Computed values

film of fcc platinum(111) on tetragonal tin dioxide (101)
functional: r²SCAN+rVV10
smallest cross-interface atomic separation: 2.02 Å
interface dipole potential step ΔV: -0.577 eV

Fm-3m Au(111) on P2/c InNbO4(110), fit 2
functional: r²SCAN+rVV10
smallest cross-interface atomic separation: 2.32 Å
interface dipole potential step ΔV: 0.0670 eV